[PBE0-D3(BJ)] gaseous AlMe2Cl(NH3): permanent electric dipole moment = 5.61 D, highest occupied molecular orbital eigenvalue, ε_HOMO = -7.14 eV, theoretical HOMO/LUMO gap, ΔE_H-L = 6.18 eV, vibrational zero-point energy = 293.2 kJ/mol, standard absolute molar entropy, 298 K = 400 J/(mol K), harmonic wavenumber of the strongest infrared band = 741 cm-1
[LAK on r2SCAN geometries] amorphous InGaZnO4 of low density (5.53 g/cm³), O atom (bonded to 2 In and 1 Ga; 3.36 Å from the defect) at an O vacancy holding two H (charge 0; as two H on metals; the missing O was bonded to 2 In and 2 Zn; nearest metals In at 2.0 Å, Zn at 2.2 Å, In at 2.3 Å, Zn at 2.5 Å and Zn at 3.5 Å) (remark: such values missed their lab check; a learned potential made the glass): oxygen-17 quadrupolar coupling C_Q = 3.60 MHz
[r2SCAN+rVV10//rev-vdW-DF2] ring-opening reaction of cyclo[C(CH3)(O)CHCHCHCH]* to adsorbed CH3C(O)CHCHCHCH over Ir(111) (remark: not checked against measurements): energy change of the surface reaction, each species adsorbed on its own = -0.23 eV
[r2SCAN+rVV10] Ru (0001), bare, (benzene)(1,3-cyclohexadiene)ruthenium adsorbed on a full inhibitor layer of (dimethylamino)trimethylsilane (bound by SiMe3(NMe2) → SiC5H14N* + ½ H2; 1.9 per nm²), less one molecule per cell,, slab cell with a surface area of 1.57 nm² (remark: not checked against measurements): molecular adsorption energy (negative if bound) = -1.98 eV
[optB86b-vdW on r2SCAN geometries] copper [Fm-3m, no. 225], vacancy-assisted Hf migration, occupying the Cu lattice site, associated with a missing Cu atom (remark: the same calculation in r2SCAN missed its lab check on differences between solutes): activation energy for diffusion including vacancy formation, thermal equilibrium vacancies = 1.57 eV, Q at fixed vacancy concentration = 0.43 eV
[HSE06 on r2SCAN geometries] amorphous In-Ga-Zn-O (In:Ga:Zn = 3:1:1), O atom (bonded to 2 In, 1 Ga and 1 Zn; 3.06 Å from the defect) at an O vacancy (charge +2; the missing O was bonded to 1 In and 2 Ga; nearest metals Ga at 2.0 Å, In at 2.1 Å, Ga at 2.3 Å, Zn at 2.7 Å and In at 3.4 Å) (remark: such values missed their lab check; a learned potential made the glass): oxygen-17 quadrupolar coupling C_Q = -4.02 MHz
[HSE06] ordered Hf0.5Zr0.5O2 [Cmmm, no. 65], point defect Cr_i: distance between Cr and its nearest neighbor O in the +4 charge state = 1.81 Å, distance between Cr and its nearest neighbor O in the +3 charge state = 1.90 Å, distance between Cr and its nearest neighbor O in the +2 charge state = 1.96 Å, distance between Cr and its nearest neighbor O in the +1 charge state = 1.97 Å, distance between Cr and its nearest neighbor O in the 0 charge state = 2.03 Å
[DD-PBE0 on HSE06 geometries] zinc-blende Si0.5Ge0.5 [F-43m, no. 216], point defect v_Si, an ordered alloy, charge -2, spin 1, about C3v symmetry, nucleus: Ge with 4 Si at 2.40 to 2.42 Å, 4.12 Å from the atom with the most spin, mean of 6 alike (remark: the ground state is unsure): Voronoi spin population of the atom = 0.030 electrons
[harmonic transition-state theory on rev-vdW-DF2] reaction MoCp(CO)(NO)* → Mo(CO)(NO)* + (Cp)* on Mo(110) (remark: this method missed its lab check on barriers; a much lower path may exist; an earlier saddle may be higher; no saddle, and the path may rise further): 200 °C forward rate constant, log10(k/s⁻¹) = -7.0, 300 °C forward rate constant, log10(k/s⁻¹) = -3.6, 400 °C forward rate constant, log10(k/s⁻¹) = -1.2, log10(k_rev/s⁻¹) at 300 °C, per site at unit coverages = -1.6
[rev-vdW-DF2] reaction Rh(EtCp)(CO)2* + H* → Rh(CO)2* + EtCpH* on Rh(111), EtCpH: 1-ethylcyclopentadiene (remark: this method missed its lab check; the path may rise further; only an estimate, as no saddle converged): energy barrier measured from the isolated adsorbed reactants = 1.11 eV
[B2GP-PLYP-D3(BJ)//ωB97X-D3(BJ)] the gas-phase dissociative ionization e⁻ + Ru(C2H4)(CO)4 → Ru(CO)4⁺ + C2H4 + 2 e⁻ (remark: not checked against measurements): 0 K thermochemical limit for the reaction = 9.04 eV
[HSE06 on r2SCAN geometries] heavily doped Si (Fd-3m) with B substituting for 0.781% of the host atoms (3.9×10²⁰ cm⁻³), neutral dopants on a regular lattice, r2SCAN cell of the dopant-free crystal, SOC off (remark: not checked against measurements): root-mean-square matrix element for hole scattering by dopants, multiplied by the cell volume, at wavevector transfer 0.50 Å⁻¹ and 0.23 eV from the band edge = 18 eV Å³
[scalar-relativistic LDA] two-atom system of uncharged Cu and Nb in free space, head-on approach along the lowest potential curve found, at the stated c.m. energy (remark: not checked against measurements): r_min at 1 eV = 1.731 Å, r_min at 3 eV = 1.642 Å, r_min at 10 eV = 1.471 Å, r_min at 30 eV = 1.268 Å, r_min at 100 eV = 1.025 Å, r_min at 300 eV = 0.807 Å
[r²SCAN] C [Fd-3m], interstitial H, charge 0, D3d symmetry, atom: the defect's H, with 2 C as neighbours: C–H–C bond angle = 180 degrees
[r2SCAN-D4//ωB97X-D3(BJ)] gas-phase ion-pair formation e⁻ + SiEt(NMe2) → SiEt⁺ + NMe2⁻ + e⁻ (remark: not checked against measurements): 0 K thermochemical limit for the reaction = 10.22 eV
[PBEsol] Sr-doped t-ZrO2 (P42/nmc, 6.25% cation substitution, 3.12% of O sites vacant for charge compensation, dopants filling successive cation planes normal to the polar-phase c axis), Zr30Sr2O62 supercell, cell shape and volume relaxed to zero stress (remark: not checked against measurements; the tetragonal cell is distorted, and is tetragonal only on average): shortest pseudocubic lattice parameter = 5.117 Å, middle pseudocubic lattice parameter = 5.136 Å, largest pseudocubic lattice parameter = 5.160 Å
[r2SCAN+rVV10] amorphous Al2O3 with 7.2 OH per nm², MoO2Cl2 adsorbed on a full inhibitor layer of iodoethane (bound by EtI + H* → C2H5* + HI; 4.5 per nm²), 1.11 nm² cell (remark: one patch of a glass that a learned potential made; the slab has a lower form): shortest Cl–H distance between the molecule and the surface (Cl in the molecule, H in the surface) = 2.06 Å, shortest Mo–O distance between the molecule and the surface (Mo in the molecule, O in the surface) = 2.04 Å, elevation of the precursor's Mo above the highest non-hydrogen atom of the undisturbed layer = -1.2 Å, Bader net charge of the adsorbate = -0.21 e
[a collision-limit estimate on ωB97M(2)//PBE0-D3(BJ)] the gas-phase reaction NbF5 → NbF4 + F (remark: not checked against measurements): upper-bound log10 k(p→∞) at 200 °C, with k in s⁻¹ = -39.0, upper-bound log10 k(p→∞) at 300 °C, with k in s⁻¹ = -29.1, upper-bound log10 k(p→∞) at 400 °C, with k in s⁻¹ = -22.1
[ωB97M-V without VV10//ωB97X-D3(BJ)] gaseous SiHEt2, name: diethylhydridosilicon: net dipole moment = 0.91 D
[r2SCAN ΔSCF] W(110)/amorphous Al2O3/W(110) with an excess of 6.2 O atoms nm⁻², added Cl atom (bonded to 2 W at 2.38 to 2.41 Å and 1 Al at 2.55 Å; 1.8 Å into the amorphous Al2O3 from the electrode's outer plane) at Cl on O's site (1.8 Å into the amorphous Al2O3 from the electrode's outer plane) in a stack (remark: atoms' shifts narrowly missed their lab check; one small model of the interface; the stack has a lower, rebuilt form; includes a wider rearrangement of the stack; atoms move off their sites; the oxide's binding energies are probably too high): Fermi-level-referenced Cl 2p3/2 binding energy (calibrated with one measured line) = 199.62 eV
[HSE06 ΔSCF] SiO2 on Si0.75Ge0.25(001) strained to Si, Si atom (bonded to 1 H at 1.61 Å, 3 Si at 2.34 to 2.36 Å and 1 Ge at 2.61 Å; bonded to the added H; 4.4 Å into the Si0.75Ge0.25 from the interface) at interstitial H (charge -1; 3.4 Å into the Si0.75Ge0.25 from the interface) in a stack (remark: atoms' shifts narrowly missed their lab check; one small model of the interface; the alloy is an ordered stand-in; the frozen core made Si's shifts 12% too large in test molecules): Si 2p XPS chemical shift relative to the average binding energy inside defect-free Si0.75Ge0.25 = -0.39 eV
[ωB97M-V//ωB97X-D3(BJ)] gas-phase dissociation Hf(NMe2)(OH)2 → Hf(NMe2)(OH) + OH (remark: not checked against measurements): bond dissociation energy at 0 K = 5.41 eV
[scalar-relativistic LDA] two-atom system of uncharged Na and Bi in free space, lowest potential curve found, separated-atom asymptote set to zero (remark: not checked against measurements; lacks spin-orbit coupling, which matters here): interatomic potential at 1.5 Å = 15.41 eV, interatomic potential at 1.6 Å = 10.70 eV, interatomic potential at 1.8 Å = 5.008 eV, interatomic potential at 2 Å = 1.989 eV, interatomic potential at 2.2 Å = 0.124 eV, interatomic potential at 2.4 Å = -0.873 eV
[HSE06 (partly with r2SCAN force constants) + T-matrix and Boltzmann transport] 4H-silicon carbide, point defect B_i, 4H structure, charge state +1, orientationally averaged, electron-phonon scattering not included (remark: the same calculation in r2SCAN missed its lab check on dopants that give free carriers; the defect's scattering is probably a little low; from a small supercell, whose images affect the defect strongly): 300 K lattice thermal conductivity at a defect density of 1E17 cm-3 = 471 W/m·K, lattice thermal conductivity at 300 K for a defect concentration of 1 × 10¹⁸ cm⁻³ = 465 W/m·K, lattice heat conductivity for 1 × 10¹⁹ defects per cubic centimeter at 300 K = 422 W/m·K, phonon thermal conductivity at 300 K and a defect density of 1 × 10²⁰ cm⁻³ = 285 W/m·K, lattice thermal conductivity κ_L (300 K, 1e21 defects/cm³) = 146 W/m·K
[PBEsol ΔSCF on r2SCAN+rVV10 geometries] clean (110) surface of RuAl, surface Al atom (bonded to 6 Ru and 3 Al, and to O of the adsorbate; level with the adsorbate-free surface's top heavy atom; one of 2 alike) beside reacted SiMe3(OMe) (split into C3H9OSi (on Al and Ru) and CH3 (on Al and Ru)), adsorbed at a surface density of 1.00 × 10¹⁴ per cm² (remark: its lab check passed, but had no case like this; other products may be lower): aluminum 2p3/2 core-electron binding energy shift (ΔCEBE) from the same level in the substrate = 0.61 eV
[r2SCAN+rVV10 on rescaled rev-vdW-DF2 geometries] Cl_Ti in TiSi2(131) (C54 phase, Si/Ti termination, site depth 4.6 Å), axis convention a < b < c, Cl relaxes away from the substitutional site (remark: the same calculation in rev-vdW-DF2 missed its lab check on pure metals; a host atom moved far off its site; metastable, as a structure with a displaced host atom lies lower): substitution energy of Cl for Ti (Cl referenced to gas-phase HCl minus ½ H2, Ti to solid Ti) = 5.42 eV
[HSE06] interstitial H in a stack of amorphous Ta2O5 between TiN(001) electrodes with 5.2 more O per nm², 2.4 Å from the electrode's outer plane at interface 1, 8.6×10¹³ per cm² (remark: one site in one model; not checked against measurements): formation energy at the Fermi energy of the electrode, using the H2 molecule as the chemical potential reference = -0.33 eV
[B2GP-PLYP-D3(BJ)//ωB97X-D3(BJ)] the gas-phase dissociative electron attachment e⁻ + PS → P + S⁻ (remark: not checked against measurements): 0 K thermochemical limit for the reaction = 2.38 eV
[r2SCAN+rVV10] P42/nmc tetragonal ZrO2 containing 3.12% tellurium on the metal sites, stress-free, Zr31TeO64 SQS supercell, one configuration: mean atomic charge of Te from Bader analysis = 2.51 e, mean atomic charge of Zr from Bader analysis = 2.70 e, mean atomic charge of O from Bader analysis = -1.34 e
[binary-encounter-Bethe (BEB) theory on Hartree-Fock orbitals with an ωB97M-V threshold] gaseous PtMe2, name: dimethylplatinum (remark: not checked against measurements; Hartree-Fock's electronic state may differ from DFT's): 70 eV total electron ionisation (EI) cross-section = 12.9 Å², 100 eV total electron ionisation (EI) cross-section = 12.5 Å², 200 eV total electron ionisation (EI) cross-section = 9.97 Å², 500 eV total electron ionisation (EI) cross-section = 5.90 Å², 1000 eV total electron ionisation (EI) cross-section = 3.59 Å²
[LAK on r2SCAN geometries] amorphous In-Ga-Zn-O (In:Ga:Zn = 2:1:3), O atom (bonded to 2 In and 2 Zn; to 1 In and 3 Zn without the defect; 3.04 Å from the defect) at an O vacancy holding one H (charge +1; as H on metal; the missing O was bonded to 1 In and 2 Zn; nearest metals Zn at 2.0 Å, Zn at 2.2 Å, In at 2.5 Å, Zn at 3.0 Å and In at 3.1 Å) (remark: such values missed their lab check; a learned potential made the glass): oxygen-17 quadrupolar coupling C_Q = -1.59 MHz
[transition-state theory on r2SCAN+rVV10] amorphous Si3N4, surface groups: 4.3 NH2/nm² + 4.3 NH/nm², reaction [C5H7O2]* + Mo(NMe2)4 → NMe2* + [C5H7O2]Mo(NMe2)3 (Mo(NMe2)4 = tetrakis(dimethylamido)molybdenum) at a full inhibitor layer of acetylacetone (enol) (bound by Hacac + NH2* → C5H7O2* + NH3; 3.4 per nm²), in-plane cell area 1.16 nm², pressure of the gas 10 Pa (remark: not checked against measurements; from a constrained structure, not a true saddle; its edge-sharing tetrahedra may be unusually reactive; one patch of a glass that a learned potential made; the slab has a lower form; with estimated vibrations): Arrhenius activation energy for reaction from the adsorbed state (250 °C) = 5.46 eV, base-10 logarithm of the Arrhenius A factor for reaction from the adsorbed precursor state in s⁻¹ at 250 °C = 13.1, log10[k(250 °C)/s⁻¹] for the adsorbed precursor state reacting = -39.6, log10 of the probability of reaction per gas-surface collision at 250 °C = -50.6